Relaxed structures from a DFT study of S on C's site at the perfect screw dislocation in SiC (F-43m)

They can include metastable forms and reference structures, such as a clean host or a free molecule. Learned potentials proposed many of the starting structures, and made any amorphous part.

The defect in the dipole's cell (C287SSi288), relaxed in r2SCAN:
576
Lattice="16.3671 -15.1168 1.5399 15.8743 15.1168 -1.5401 0 0 12.3218" pbc="T T T"
Si 23.153 7.873 -0.743
C 10.645 7.181 -0.567
C 21.359 7.281 -0.588
Si 10.646 5.299 -0.52
Si 12.425 7.826 -0.462
Si 19.55 10.429 -0.457
C 14.236 4.706 -0.384
C 19.583 4.759 -0.441
Si 16.01 5.357 -0.38
C 16.001 7.244 -0.41
Si 17.779 7.892 -0.439
C 12.424 9.711 -0.43
C 17.771 9.781 -0.395
Si 14.196 10.364 -0.359
Si 14.262 2.82 -0.278
C 14.178 12.25 -0.245
Si 15.94 12.911 -0.216
C 10.92 -0.394 0.044
Si 31.35 0.308 0.026
C 15.886 14.797 -0.019
Si 26.028 0.234 0.071
Si 4.424 0.37 0.07
Si 23.051 0.451 0.14
C 19.77 -2.81 0.3
Si 10.876 -2.282 0.294
Si 21.546 -2.152 0.347
C 4.375 2.25 0.299
Si 27.692 2.787 0.35
C 9.127 -2.99 0.523
C 25.919 2.131 0.467
Si 6.149 2.868 0.503
Si 9.095 -4.817 0.603
C 6.145 4.753 0.582
C 23.411 -5.353 0.665
Si 24.062 5.35 0.703
C 24.065 7.237 0.743
C 7.284 -5.36 0.844
Si 7.94 5.334 0.814
C 7.947 7.22 0.77
Si 25.214 -4.788 0.932
C 22.258 4.796 0.927
Si 9.746 7.806 0.937
C 25.223 -2.927 1.025
Si 22.265 2.933 1.015
Si 20.461 7.914 0.988
C 20.459 9.804 1.037
Si 5.422 -2.135 1.146
C 8.269 -0.462 1.119
C 9.805 2.141 1.072
C 11.555 4.677 1.064
Si 13.333 5.323 1.131
Si 18.684 5.384 1.106
C 13.325 7.209 1.096
C 18.679 7.272 1.084
Si 15.102 7.859 1.132
Si 11.528 10.327 1.104
C 3.65 -2.796 1.205
Si 26.977 -2.272 1.244
C 20.499 2.249 1.209
Si 11.576 2.791 1.174
C 16.907 4.737 1.168
C 15.094 9.745 1.172
Si 16.867 10.398 1.172
C 15.162 2.193 1.298
Si 16.928 2.85 1.272
C 16.841 12.284 1.289
Si 20.49 0.353 1.429
C 13.468 -0.352 1.549
C 26.954 -0.388 1.548
C 18.744 -0.29 1.52
Si 9.946 0.264 1.459
Si 15.218 0.306 1.499
C 5.319 -0.255 1.578
Si 1.757 0.341 1.554
Si 28.698 0.275 1.589
Si 13.516 -2.237 1.742
C 15.416 -12.921 1.755
Si 17.181 -12.265 1.775
C 11.753 -2.889 1.849
C 17.081 -2.833 1.76
Si 18.847 -2.173 1.77
C 28.619 2.163 1.828
Si 3.478 2.877 1.842
C 17.158 -10.378 1.88
Si 13.579 -9.791 1.922
Si 18.934 -9.732 1.94
Si 15.348 -7.256 1.919
C 15.337 -5.37 1.88
Si 17.112 -4.719 1.876
C 11.799 -10.436 1.991
C 13.569 -7.904 1.957
C 18.929 -7.845 1.965
C 20.71 -5.315 2.01
Si 11.764 -4.772 1.957
C 22.509 -2.786 2.031
Si 8.18 -2.249 2.01
Si 9.985 -7.284 2.125
Si 20.712 -7.205 2.06
C 9.986 -5.405 2.123
Si 22.505 -4.69 2.136
Si 6.998 0.444 2.106
C 7.054 2.307 2.096
Si 24.983 2.829 2.131
C 24.984 4.715 2.174
Si 23.154 7.886 2.336
Si 6.377 -4.692 2.447
C 8.861 4.69 2.428
C 26.124 -5.445 2.485
C 6.385 -2.791 2.541
Si 24.314 -2.239 2.533
Si 23.044 0.52 2.528
C 23.183 2.382 2.545
Si 8.86 2.8 2.493
Si 21.355 5.411 2.501
C 10.647 7.184 2.517
C 21.358 7.291 2.494
C 19.578 4.765 2.638
Si 10.65 5.302 2.563
Si 12.427 7.826 2.621
Si 17.778 7.89 2.642
Si 19.549 10.424 2.623
Si 19.59 2.879 2.74
C 14.231 4.701 2.697
Si 16.007 5.354 2.701
C 16 7.241 2.671
C 12.424 9.711 2.655
C 17.77 9.777 2.685
Si 14.197 10.363 2.723
C 27.897 -2.908 2.761
Si 2.731 -2.173 2.811
C 12.479 2.157 2.777
C 17.823 2.228 2.831
Si 14.253 2.813 2.803
C 14.177 12.249 2.84
Si 29.653 -2.242 2.859
Si 15.939 12.91 2.869
C 21.393 -0.256 3.021
Si 12.53 0.276 3.039
Si 17.854 0.341 3.02
C 10.728 -0.377 3.13
C 29.626 -0.355 3.068
C 2.634 -0.291 3.061
C 16.112 -0.321 3.064
Si 31.364 0.307 3.098
Si 4.368 0.361 3.142
C 15.884 14.796 3.07
Si 26.079 0.269 3.151
C 18.08 -12.889 3.293
Si 14.511 -12.298 3.332
C 14.416 -2.866 3.298
Si 16.176 -2.206 3.262
C 14.484 -10.41 3.437
Si 16.259 -9.76 3.429
C 18.017 -5.337 3.444
Si 14.439 -4.751 3.411
C 19.767 -2.798 3.377
Si 10.833 -2.252 3.374
Si 21.537 -2.129 3.424
C 24.375 -0.439 3.432
C 4.374 2.251 3.38
Si 27.705 2.798 3.426
C 19.83 -10.357 3.488
C 16.248 -7.872 3.46
Si 12.672 -7.282 3.515
Si 18.027 -7.225 3.487
C 12.667 -5.399 3.483
Si 19.797 -4.689 3.501
C 25.935 2.151 3.537
Si 10.897 -9.799 3.575
Si 21.61 -9.727 3.626
C 10.892 -7.919 3.62
C 21.61 -7.846 3.634
C 9.045 -2.818 3.599
Si 6.138 2.922 3.594
C 23.411 -5.366 3.74
Si 9.065 -4.741 3.68
C 6.141 4.782 3.669
Si 23.404 -7.251 3.791
Si 24.052 5.354 3.779
C 24.061 7.241 3.821
C 7.279 -5.34 3.925
Si 7.944 5.339 3.895
C 7.948 7.224 3.85
Si 25.221 -4.821 3.978
C 25.25 -2.985 4.044
C 22.246 4.797 4.014
Si 9.745 7.813 4.02
Si 22.253 2.923 4.081
C 11.549 4.667 4.149
Si 20.456 7.916 4.069
C 20.452 9.799 4.12
Si 5.424 -2.155 4.225
C 9.785 2.114 4.176
C 16.905 4.737 4.249
Si 13.331 5.317 4.214
Si 18.68 5.386 4.186
C 13.325 7.205 4.178
C 18.676 7.272 4.165
Si 15.103 7.857 4.213
Si 11.525 10.331 4.186
C 3.65 -2.806 4.284
Si 27.001 -2.286 4.299
C 20.483 2.26 4.283
Si 11.567 2.776 4.264
C 15.095 9.744 4.253
Si 16.87 10.398 4.254
C 15.159 2.192 4.376
Si 16.924 2.851 4.35
C 16.845 12.286 4.369
Si 20.486 0.37 4.495
C 13.462 -0.356 4.597
C 27.041 -0.396 4.572
C 5.26 -0.289 4.635
C 18.737 -0.284 4.592
Si 1.759 0.34 4.647
Si 15.208 0.305 4.56
Si 28.743 0.275 4.644
Si 6.98 0.418 4.623
Si 9.899 0.239 4.717
C 15.42 -12.922 4.835
C 17.078 -2.832 4.842
Si 13.51 -2.241 4.81
Si 18.84 -2.168 4.847
Si 17.183 -12.266 4.855
C 11.748 -2.895 4.907
C 28.625 2.161 4.903
Si 3.478 2.875 4.926
C 17.158 -10.38 4.96
Si 13.581 -9.788 5.003
Si 18.933 -9.735 5.02
C 13.57 -7.901 5.039
C 18.925 -7.85 5.045
Si 15.348 -7.255 5
C 15.336 -5.369 4.962
Si 11.762 -4.777 5.025
Si 17.11 -4.719 4.957
C 11.802 -10.429 5.073
Si 20.707 -7.218 5.138
C 20.7 -5.331 5.087
C 22.483 -2.829 5.088
C 24.364 -0.459 5.143
Si 9.982 -7.284 5.187
C 9.982 -5.405 5.172
Si 22.488 -4.718 5.205
C 7.044 2.24 5.155
Si 24.954 2.81 5.175
C 24.966 4.702 5.248
Si 8.174 -2.3 5.267
Si 24.283 -2.304 5.442
Si 23.151 7.88 5.418
Si 6.366 -4.705 5.536
C 8.852 4.687 5.507
C 26.116 -5.428 5.564
C 6.367 -2.818 5.644
C 8.263 -0.47 5.607
C 23.143 2.288 5.57
Si 8.841 2.794 5.572
Si 10.645 5.301 5.643
Si 21.346 5.424 5.573
C 10.644 7.186 5.595
C 21.354 7.296 5.576
C 19.575 4.768 5.72
Si 12.426 7.826 5.701
Si 17.78 7.892 5.724
C 12.422 9.712 5.733
Si 19.551 10.429 5.706
C 27.881 -2.9 5.847
Si 19.582 2.883 5.812
C 14.237 4.705 5.779
Si 16.011 5.356 5.783
C 16.003 7.243 5.754
C 17.772 9.78 5.768
Si 14.196 10.363 5.803
Si 2.736 -2.168 5.892
Si 29.645 -2.244 5.942
C 12.499 2.16 5.86
C 17.817 2.228 5.912
Si 14.262 2.819 5.885
C 14.176 12.249 5.918
Si 15.939 12.909 5.947
Si 26.014 0.249 6.042
Si 23.018 0.464 6.012
C 2.665 -0.285 6.149
C 16.089 -0.322 6.143
C 21.318 -0.305 6.057
Si 12.614 0.276 6.118
Si 17.834 0.341 6.09
C 15.881 14.795 6.145
C 10.92 -0.394 6.207
C 29.607 -0.358 6.155
Si 31.354 0.306 6.186
Si 4.426 0.37 6.233
Si 16.168 -2.207 6.342
C 18.079 -12.89 6.376
Si 14.514 -12.296 6.411
C 14.405 -2.863 6.378
C 14.484 -10.41 6.517
Si 16.259 -9.761 6.509
C 16.247 -7.876 6.54
C 18.012 -5.344 6.524
Si 14.433 -4.75 6.492
C 19.755 -2.816 6.457
Si 10.876 -2.281 6.455
Si 21.518 -2.165 6.484
C 4.376 2.25 6.461
Si 27.685 2.782 6.491
C 19.83 -10.357 6.57
Si 12.666 -7.281 6.595
Si 18.024 -7.231 6.567
C 12.657 -5.395 6.564
Si 19.789 -4.705 6.581
C 25.893 2.121 6.582
Si 10.886 -9.801 6.652
Si 21.609 -9.723 6.717
C 10.881 -7.91 6.7
C 21.608 -7.843 6.718
C 9.127 -2.989 6.685
Si 6.149 2.868 6.665
C 6.145 4.754 6.743
C 23.402 -5.362 6.818
Si 9.095 -4.815 6.764
Si 23.404 -7.252 6.873
Si 24.061 5.357 6.858
C 7.945 7.225 6.931
C 24.064 7.24 6.904
C 7.284 -5.355 7.006
Si 25.2 -4.789 7.043
Si 7.94 5.336 6.976
C 25.191 -2.88 7.083
Si 22.244 2.967 7.131
C 22.25 4.814 7.077
Si 9.74 7.824 7.092
C 9.805 2.142 7.234
C 11.554 4.68 7.227
C 18.68 7.273 7.248
Si 20.461 7.916 7.154
C 20.459 9.805 7.202
Si 5.423 -2.134 7.309
C 8.27 -0.461 7.282
Si 11.577 2.792 7.337
C 16.908 4.738 7.333
Si 13.333 5.324 7.294
Si 18.683 5.386 7.271
C 13.325 7.211 7.258
Si 15.103 7.859 7.294
C 15.093 9.746 7.334
Si 11.52 10.34 7.259
Si 16.867 10.397 7.335
C 3.652 -2.796 7.367
Si 26.969 -2.263 7.377
C 20.485 2.253 7.355
Si 16.927 2.851 7.437
C 15.162 2.193 7.463
C 16.84 12.284 7.45
C 26.882 -0.374 7.623
Si 9.947 0.265 7.621
Si 20.419 0.353 7.552
C 13.466 -0.353 7.713
C 5.319 -0.255 7.74
C 18.706 -0.298 7.668
Si 1.754 0.34 7.717
Si 15.215 0.306 7.665
Si 28.685 0.277 7.705
C 15.415 -12.924 7.916
Si 17.181 -12.267 7.937
C 17.076 -2.837 7.921
Si 13.516 -2.238 7.905
Si 18.838 -2.179 7.931
C 17.156 -10.381 8.041
C 15.334 -5.373 8.041
Si 17.108 -4.723 8.038
C 11.753 -2.889 8.011
C 28.603 2.161 7.977
Si 3.477 2.876 8.004
C 11.791 -10.442 8.147
Si 13.575 -9.795 8.08
Si 18.931 -9.736 8.101
C 13.566 -7.907 8.117
C 18.923 -7.851 8.126
Si 15.346 -7.259 8.079
Si 11.764 -4.773 8.118
Si 20.705 -7.219 8.221
C 20.694 -5.333 8.17
C 22.478 -2.836 8.177
Si 8.181 -2.248 8.171
Si 9.984 -7.283 8.285
C 9.985 -5.405 8.284
Si 22.479 -4.736 8.293
Si 6.999 0.445 8.268
C 7.054 2.308 8.258
Si 24.98 2.817 8.253
C 24.98 4.702 8.327
Si 22.91 0.587 8.358
Si 23.156 7.882 8.5
C 26.105 -5.408 8.632
Si 6.377 -4.692 8.61
Si 24.277 -2.478 8.61
C 23.163 2.368 8.639
C 8.86 4.694 8.589
C 6.386 -2.791 8.704
Si 8.861 2.803 8.654
Si 10.648 5.31 8.722
Si 21.361 5.403 8.669
C 10.641 7.199 8.674
C 21.361 7.284 8.66
C 19.583 4.762 8.801
C 16 7.241 8.833
Si 12.424 7.834 8.779
Si 17.778 7.89 8.805
C 12.416 9.721 8.811
C 17.77 9.777 8.847
Si 19.549 10.424 8.786
C 27.874 -2.888 8.91
C 12.481 2.158 8.939
Si 19.597 2.877 8.905
C 14.232 4.701 8.859
Si 16.008 5.354 8.864
Si 14.192 10.368 8.882
Si 2.73 -2.174 8.973
Si 29.641 -2.238 9.015
C 17.83 2.226 8.995
Si 14.255 2.813 8.967
C 14.168 12.256 8.997
Si 15.933 12.912 9.028
C 21.389 -0.25 9.1
C 29.587 -0.35 9.217
C 2.632 -0.291 9.223
C 16.118 -0.322 9.231
Si 12.531 0.277 9.203
Si 17.86 0.34 9.192
C 15.871 14.798 9.226
C 10.729 -0.377 9.292
Si 26.229 0.338 9.293
Si 31.345 0.308 9.255
Si 4.367 0.361 9.304
Si 16.179 -2.208 9.427
S 24.276 -0.503 9.432
C 18.078 -12.891 9.455
Si 14.507 -12.299 9.489
C 14.418 -2.867 9.46
C 19.774 -2.797 9.537
Si 10.834 -2.253 9.536
C 4.373 2.251 9.541
C 14.479 -10.412 9.596
C 19.83 -10.358 9.649
Si 16.257 -9.761 9.59
C 16.246 -7.874 9.621
Si 18.026 -7.227 9.649
C 12.666 -5.401 9.644
C 18.016 -5.337 9.605
Si 14.439 -4.752 9.573
Si 21.55 -2.137 9.59
Si 27.71 2.812 9.587
Si 10.894 -9.803 9.732
Si 12.671 -7.284 9.675
Si 19.797 -4.692 9.668
C 25.927 2.156 9.68
Si 21.61 -9.728 9.788
C 10.89 -7.923 9.78
C 21.609 -7.846 9.795
Si 9.065 -4.742 9.842
C 9.045 -2.82 9.761
Si 6.138 2.923 9.755
C 6.14 4.783 9.831
C 23.408 -5.364 9.904
Si 24.06 5.339 9.946
Si 23.403 -7.251 9.956
C 7.947 7.228 10.014
C 24.064 7.229 9.982
C 7.28 -5.343 10.088
Si 7.944 5.343 10.058
Si 25.219 -4.813 10.163
C 25.227 -2.96 10.226
C 22.264 4.762 10.174
Si 9.743 7.82 10.185
Si 20.458 7.91 10.233
C 9.785 2.115 10.336
Si 22.268 2.876 10.266
C 11.548 4.67 10.306
C 13.323 7.209 10.335
C 18.678 7.269 10.327
C 20.452 9.795 10.282
C 3.65 -2.807 10.445
Si 5.423 -2.156 10.386
C 20.498 2.248 10.444
Si 11.566 2.777 10.423
C 16.909 4.736 10.411
Si 13.329 5.32 10.373
Si 18.684 5.382 10.351
Si 15.101 7.859 10.373
C 15.093 9.747 10.411
Si 11.521 10.338 10.35
Si 16.868 10.399 10.413
Si 26.989 -2.274 10.468
C 15.164 2.192 10.539
Si 16.931 2.85 10.516
C 16.843 12.287 10.527
Si 15.217 0.305 10.727
Si 20.544 0.366 10.659
C 13.468 -0.356 10.76
C 27.006 -0.384 10.769
C 5.26 -0.29 10.796
C 18.778 -0.284 10.753
Si 1.753 0.341 10.806
Si 28.727 0.279 10.825
Si 6.979 0.418 10.783
Si 9.899 0.239 10.878
C 15.411 -12.922 10.994
Si 17.179 -12.267 11.015
C 17.088 -2.829 11.003
Si 13.513 -2.241 10.972
Si 18.857 -2.167 11.017
C 17.157 -10.38 11.12
C 15.338 -5.368 11.124
Si 17.114 -4.717 11.121
C 11.749 -2.896 11.068
C 28.618 2.166 11.066
Si 3.476 2.876 11.086
C 11.8 -10.426 11.232
Si 13.582 -9.786 11.164
Si 18.933 -9.734 11.181
C 13.57 -7.901 11.2
C 18.927 -7.848 11.206
Si 15.349 -7.254 11.162
Si 11.762 -4.778 11.187
Si 9.983 -7.289 11.349
Si 20.71 -7.212 11.301
C 9.982 -5.409 11.333
C 20.707 -5.324 11.25
C 22.506 -2.81 11.262
C 7.043 2.239 11.316
Si 22.499 -4.701 11.376
Si 8.174 -2.301 11.428
Si 24.959 2.78 11.384
C 24.973 4.684 11.415
C 26.113 -5.421 11.74
Si 6.367 -4.707 11.697
Si 8.84 2.794 11.732
C 8.851 4.686 11.667
Si 21.36 5.402 11.739
C 6.367 -2.82 11.805
Si 24.312 -2.279 11.751
C 8.262 -0.471 11.767
C 23.162 2.24 11.771
C 27.876 -2.894 12.009
C 12.498 2.161 12.019
Si 19.6 2.873 11.985
Si 2.734 -2.167 12.051
Si 29.64 -2.239 12.105
C 17.83 2.226 12.075
C 24.454 -0.544 12.151
C 21.366 -0.307 12.243
C 29.603 -0.353 12.326
C 2.662 -0.284 12.306
C 16.11 -0.319 12.305
Si 12.614 0.276 12.278
Si 17.868 0.339 12.26
C 18.076 -12.889 12.536
C 14.41 -2.861 12.539
Si 16.176 -2.205 12.504
Si 14.512 -12.295 12.574
C 14.485 -10.409 12.677
C 19.83 -10.355 12.731
Si 16.26 -9.759 12.671
C 16.249 -7.873 12.701
Si 18.028 -7.226 12.729
C 12.658 -5.394 12.725
C 18.018 -5.34 12.686
Si 14.435 -4.748 12.653
Si 19.798 -4.695 12.746
Si 10.888 -9.805 12.821
Si 12.667 -7.281 12.757
Si 21.609 -9.719 12.878
C 10.881 -7.913 12.862
C 21.611 -7.839 12.88
Si 23.405 -7.241 13.038
